Computed values

Ge$_{2}$LaRh(001) surface (Cmcm); r2SCAN+rVV10; WF 3.9 eV
Ca$_{2}$Ir$_{2}$Zn(001) surface (Immm); DFT-r2SCAN; WF 1.9 eV